Compound & System & Functional & Remark & Total energy relative to AbBcBbA BcCaCcB stacking [meV per unit cell] & vdW gap d_vdW (atomic plane to atomic plane) [Å] & Electrostatic potential jump from the vacuum below to the vacuum above [mV] \\
\hline
parallel bilayer of MoSi2N4 with its upper layer shifted 1/6 of the cell's long diagonal from AbBcBbA AbBcBbA stacking & at +2% biaxial strain, sites lettered from the bottom, anions in capitals, AbBcBbA BcCaCcB is at 1/3 & r2SCAN+rVV10 & not checked against measurements & 43.00 & 3.272 & 30.5 \\